{"formula": "SrLa2Cu4Ag2", "sg": "Amm2", "xc": "PBEsol", "enthalpy of formation [eV atom⁻¹]": -0.14}
{"formula": "trigonal GaInCo₆Sc₄", "sg": "P-3m1", "xc": "r2SCAN", "remark": "doubtful: it relaxed to a cell whose proportions differ from the given one's by over 8%", "enthalpy of formation [eV atom⁻¹]": -0.36}
{"formula": "CdZnSi2As4", "sg": "I-4", "xc": "vdW-DF3-opt2", "enthalpy of formation [eV atom⁻¹]": -0.11}
{"formula": "monoclinic GaInSe₃", "sg": "Cc", "xc": "PBEsol", "enthalpy of formation [eV atom⁻¹]": -0.52}
{"formula": "hexagonal Ti₆Si₂C", "sg": "P-62m", "xc": "revTPSS", "remark": "doubtful: it includes the strain energy of another functional's geometry", "enthalpy of formation [eV atom⁻¹]": -0.77}
{"formula": "monoclinic Ni₈Co₄FeMn", "sg": "Cm", "xc": "r2SCAN", "enthalpy of formation [eV atom⁻¹]": 0.01}
{"formula": "Ag12Sn3Sb", "sg": "Fmm2", "xc": "PET-OMat-S (machine-learned potential)", "enthalpy of formation [eV atom⁻¹]": -0.02}
{"formula": "Sc4PdZnGa2", "sg": "R-3m", "xc": "GAM", "remark": "doubtful: it includes the strain energy of another functional's geometry", "enthalpy of formation [eV atom⁻¹]": -0.56}
{"formula": "tetragonal BaGeAs₂", "sg": "I-42d", "xc": "HSE06", "enthalpy of formation [eV atom⁻¹]": -0.68}
{"formula": "rhombohedral SnGaCu", "sg": "R-3m", "xc": "PET-OMAD-S (machine-learned potential)", "enthalpy of formation [eV atom⁻¹]": -0.04}
{"formula": "monoclinic Mo₈V₃", "sg": "C2/m", "xc": "PBEsol", "enthalpy of formation [eV atom⁻¹]": -0.11}
{"formula": "monoclinic Sn₂Zn₂P₃Sb", "sg": "C2", "xc": "AM05", "remark": "doubtful: it includes the strain energy of another functional's geometry", "enthalpy of formation [eV atom⁻¹]": -0.11}
{"formula": "NbIr2Rh", "sg": "P4/mmm", "xc": "r2SCAN+SOC", "enthalpy of formation [eV atom⁻¹]": -0.64}
{"formula": "orthorhombic NbTaTi₄P₂", "sg": "Amm2", "xc": "rev-vdW-DF2", "remark": "doubtful: it includes the strain energy of another functional's geometry", "enthalpy of formation [eV atom⁻¹]": -0.82}
{"formula": "hexagonal Rh₆HfSiP₃", "sg": "P-6", "xc": "LDA", "remark": "doubtful: it includes the strain energy of another functional's geometry", "enthalpy of formation [eV atom⁻¹]": -0.92}
{"formula": "rhombohedral Sn₃Cu₂Au", "sg": "R-3", "xc": "HSE06", "remark": "doubtful: it includes the strain energy of another functional's geometry", "enthalpy of formation [eV atom⁻¹]": -0.06}
{"formula": "Cu2CdSiSe3Te", "sg": "Cm", "xc": "r2SCAN", "enthalpy of formation [eV atom⁻¹]": -0.40}
{"formula": "orthorhombic LaI₃", "sg": "Cmcm", "xc": "r2SCAN+D3(BJ)", "enthalpy of formation [eV atom⁻¹]": -2.06, "experiment": "formation enthalpy = -166.9 kcal/mol"}
{"formula": "triclinic Ga₂CaSr₂P₄", "sg": "P1", "xc": "r2SCAN", "enthalpy of formation [eV atom⁻¹]": -1.04}
{"formula": "monoclinic InAl₃Sc₄Y₂N₁₀", "sg": "C2/m", "xc": "PBEsol", "enthalpy of formation [eV atom⁻¹]": -1.49}
{"formula": "W4MoS7Se3", "sg": "Cm", "case": "sheet, 1 layer", "xc": "PET-OMat-S+D3(BJ) (machine-learned potential)", "enthalpy of formation [eV atom⁻¹]": -0.75}
{"formula": "Yb4H4BrCl3", "sg": "I4mm", "xc": "HSE06", "enthalpy of formation [eV atom⁻¹]": -1.55}
{"formula": "rhombohedral SnInTe", "sg": "R-3m", "case": "free-standing 2D crystal, 1 monolayer", "xc": "HSE06+D3(BJ)", "remark": "doubtful: it includes the strain energy of another functional's geometry", "enthalpy of formation [eV atom⁻¹]": -0.14}
{"formula": "cubic Fe₁₂NbTa₃", "sg": "Im-3m", "xc": "PBEsol", "enthalpy of formation [eV atom⁻¹]": -0.06}
{"formula": "monoclinic NiKCs₃O₄", "sg": "Cm", "xc": "PBEsol", "enthalpy of formation [eV atom⁻¹]": -1.11}
{"formula": "monoclinic Ge₂SSe", "sg": "P2₁/c", "xc": "HSE06", "remark": "doubtful: it includes the strain energy of another functional's geometry", "enthalpy of formation [eV atom⁻¹]": -0.20}
{"formula": "orthorhombic Hf₅C₄N", "sg": "Immm", "xc": "optPBE-vdW", "remark": "doubtful: it includes the strain energy of another functional's geometry", "enthalpy of formation [eV atom⁻¹]": -1.29}
{"formula": "Be2HgZnTe4", "sg": "P3m1", "xc": "r2SCAN+SOC", "remark": "doubtful: it includes the strain energy of another functional's geometry", "enthalpy of formation [eV atom⁻¹]": -0.35}
{"formula": "tetragonal MnCs₂F₂Cl₄", "sg": "I4/mmm", "xc": "r2SCAN+rVV10", "remark": "doubtful: it includes the strain energy of another functional's geometry", "enthalpy of formation [eV atom⁻¹]": -2.22}
{"formula": "rhombohedral Pb₃SrNaB₃N₆", "sg": "R-3m", "xc": "PBEsol", "enthalpy of formation [eV atom⁻¹]": -0.35}
{"formula": "Cu3AuLi16", "sg": "I4/m", "xc": "r2SCAN", "enthalpy of formation [eV atom⁻¹]": -0.04}
{"formula": "tetragonal VHfTi₈Ge₆", "sg": "I-42m", "xc": "PET-OMat-S (machine-learned potential)", "enthalpy of formation [eV atom⁻¹]": -0.62}